Formula	Symmetry	System	Functional	Volume [Å³/atom]
Zr2TiPtSi4	Pm	-3% biaxial strain in the (001) plane	r2SCAN meta-GGA	16.4
ordered LaGa0.5In0.5O3	R-3	-	r2SCAN meta-GGA	12.9
Y3Sb3V2O14	C2	-	PBE+U	12.7
SbBP2	P-3m1	-	rev-vdW-DF2	17.6
CuPt-type GaAs0.5Sb0.5	-	-2.25% biaxial strain in the (0001) plane	r2SCAN meta-GGA	24.9
ordered SnGe0.5Si1.5N4	Pm	-	SevenNet-l3i5 (machine-learned potential)	12.9
CoNiGeSi	Pm	-0.8% uniaxial strain along [100]	DFT (PBE)	12.7
ordered Sn0.5Ge0.5Si2N4	Pm	-1.5% uniaxial strain along [001]	DFT (PBEsol)	11.5